tetragonal silver indium diselenide, substitutional Ir impurity at the In site (Ir_{In}), 1/10 substitution; r2SCAN meta-GGA; substitution energy E_sub: 3.49 eV
TiVMo2N4 (P3m1), substitutional Sn impurity at the vanadium site (Sn_{V}), 1/4 substitution; r2SCAN meta-GGA; substitution energy E_sub: 5.68 eV
ZrTi5NbN7 (Cm), substitutional O impurity at the N site (O_{N}) (site 1 of 7), 1/21 substitution; r2SCAN meta-GGA; substitution energy E_sub: -1.76 eV
Pb4Sn3Se2Te5 (Cm), substitutional Sb impurity at the Pb site (Sb_{Pb}) (site 4 of 4), 1/12 substitution; optB86b-vdW (remark: doubtful: it includes the strain energy of another functional's geometry); substitution energy E_sub: 1.23 eV
Y2AgSn (P4/mmm), substitutional Li impurity at the Ag site (Li_{Ag}), 1/8 substitution; DFT (PBEsol); substitution energy E_sub: 0.20 eV
CaCoSi (P4/nmm), substitutional Au impurity at the Co site (Au_{Co}), 1/8 substitution; DFT (PBEsol); substitution energy E_sub: 0.71 eV
lithia (Fm-3m), substitutional Hf impurity at the Li site (Hf_{Li}), 1/32 substitution; DFT (PBEsol) (remark: doubtful); substitution energy E_sub: 5.80 eV
Ga2AlN2As (P3m1), substitutional Zn impurity at the Al site (Zn_{Al}) (3-fold site), 1/6 substitution; DFT (PBEsol); substitution energy E_sub: 0.57 eV
silver orthophosphate (R3c), substitutional Ge impurity at the P site (Ge_{P}), 1/8 substitution; DFT (PBEsol); substitution energy E_sub: 3.41 eV
Cu4ZnAl (C2/m), substitutional Cd impurity at the Zn site (Cd_{Zn}), 1/6 substitution; vdW-DF2 (remark: doubtful: it includes the strain energy of another functional's geometry); substitution energy E_sub: 0.71 eV
Sn3Ge5Se5Te3 (Cm), substitutional As impurity at the Se site (As_{Se}) (site 1 of 4), 1/10 substitution; HSE06 hybrid DFT (remark: doubtful: it includes the strain energy of another functional's geometry); substitution energy E_sub: 1.44 eV
Zr4MnRh3 (P4/mmm), substitutional Hf impurity at the Zr site (Hf_{Zr}) (8-fold site), 1/16 substitution; BEEF-vdW (remark: doubtful: it includes the strain energy of another functional's geometry); substitution energy E_sub: -0.19 eV
Y3RhGe3 (P-1), substitutional As impurity at the Ge site (As_{Ge}) (next to 1 Ge, 3 Rh and 5 Y), 1/12 substitution; DFT (PBEsol); substitution energy E_sub: -0.39 eV
Y4CS3 (I4/mmm), substitutional N impurity at the S site (N_{S}) (site 1 of 2), 1/12 substitution; DFT (PBEsol); substitution energy E_sub: 1.47 eV
Au10Zn2Bi (P-1), substitutional Ga impurity at the Zn site (Ga_{Zn}) (site 1 of 2), 1/4 substitution; DFT (PBEsol); substitution energy E_sub: 0.01 eV
1T-titanium(IV) sulfide, substitutional Se impurity at the S site (Se_{S}), 1/18 substitution; optB88-vdW (remark: doubtful: it includes the strain energy of another functional's geometry); substitution energy E_sub: 0.54 eV